Simulation summary

hafnium vanadium selenide Hf$_3$VSe$_8$, arsenic at the selenium position (next to 3 Hf) in a sheet, 12.5% As substitution by DFT (PBEsol) (remark: doubtful) → change in area per atom -0.839 %